We ran DFT-r2SCAN on LuCo2 [#194] and found that its formation energy per atom is -0.20 eV per atom.